Simulation summary

formula & space group & case & functional & remark & A$_{iso}$(²⁹Si) [MHz] & A$_{dip}$(²⁹Si) (A∥ = A$_{iso}$ + 2A_dip) [MHz] \\
\hline
ordered Hf$_{0.5}$Zr$_{0.5}$O$_2$ & Pc, No. 7 & substitutional scandium on the hafnium site neighboring substitutional silicon on the hafnium site, polar orthorhombic phase, Hf and Zr in alternate (001) planes, charge 0, spin 1/2, about C1 symmetry, nucleus: Si with 6 O at 1.76 to 1.88 Å, part of the defect, 1.76 Å from the atom with the most spin & HSE & a lower, rearranged state exists; the isotropic part lacks core polarization & 33.7 & -0.71 \\
low quartz (SiO$_2$) & - & substitutional boron on the silicon site neighboring substitutional hafnium on the silicon site, charge 0, spin 1/2, about C1 symmetry, nucleus: Si with 4 O at 1.60 to 1.65 Å, 3.02 Å from the atom with the most spin & HSE & the isotropic part lacks core polarization & 14.0 & -0.61 \\